HfS in F-43m; r2SCAN+rVV10; density of states within about 0.2 eV of the Fermi level 1.104 states/eV per atom; mean Fermi velocity 3.440 10⁵ m/s; energy relative to the P-6m2 structure 841.8 meV/atom
Be2SSe in I-42d, tetragonal, at 12 GPa; mBJ+SOC; computed smallest direct gap 3.529 eV
t-HfO2, at 2.5 GPa; r2SCAN meta-GGA; elastic constant C33 351.6 GPa; elastic constant C44 30.33 GPa; Poisson's ratio (Hill average) 0.337; vs experiment: HfO2 (phase not stated) at ambient pressure: Poisson's ratio 0.2
TaNbAl in I4mm, tetragonal; RPA@r2SCAN; formation energy -0.16 eV per atom